First-principles data

| formula | system | theory | remark | outward kinetic energy left to the H once it has escaped (estimated after a recoil of 3.689 eV) [eV] | outward kinetic energy left to the H once it has escaped (estimated after a recoil of 5.189 eV) [eV] |
|---|---|---|---|---|---|
| initially bare Si(100), with buckled dimers (p(2×2)), then modified (added H: 1.7 per nm²) | recoil ejection of H from the surface, kick along the outward normal to the H atom, which has 1 H-Si bond to the surface and is outermost, 1.18 nm² cell at 0 K | r2SCAN molecular dynamics | not checked against measurements | 0.09 | 1.64 |